Computed values

* trigonal Cs2ThI6 (P-3m1), (0001) surface, 13.7 Å thick film: r2SCAN+D4 surface energy per unit area 0.08 J m-2
* monoclinic TiSi7C8 (Cm): PBEsol+DMFT maximum dynamically screened moment of a d shell in the paramagnetic state 0.040 μ_B, largest instantaneous d-electron local moment 1.438 μ_B
* tetragonal ScCr2Pd9 (P4/mmm), neutral palladium vacancy (site 1 of 4), 48-atom supercell: DFT (r2SCAN) (remark: not the ground state) average outward relaxation of the first-neighbor shell around the defect -0.045 angstrom, maximum host-atom displacement 0.067 angstrom
* tetragonal PtAgCu2 (I4/mmm), (100) surface, 8.0 Å thick film: r2SCAN+SOC (remark: doubtful: it includes the strain energy of another functional's geometry) surface energy per unit area 1.55 J m-2
* orthorhombic ZrNiGe (Pnma): DFT (r2SCAN) DOS near EF (about ±0.4 eV) 0.428 states/eV per atom
* monoclinic RhTeBr (C2/m): PET-OMAD-S+D3(BJ) (machine-learned potential) (remark: doubtful: it relaxed to a cell whose proportions differ from the given one's by over 8%) modulus of rigidity (Hill average) 28.19 GPa, Hill-averaged Young's modulus 72.35 GPa, Poisson's ratio from the Hill-averaged bulk and shear moduli 0.283
* trigonal NaAgCdSe2 (P3m1): PET-MAD-S 1.6 (machine-learned potential) lowest Γ-point phonon frequency excluding acoustic modes (imaginary reported as negative) 41.31 cm^-1
* tetragonal La2Cu2O5 (P42/m), barium-for-lanthanum substitution, substitution level 1/8: DFT (PBEsol) DOS near EF (about ±0.4 eV) 0.377 states/eV per atom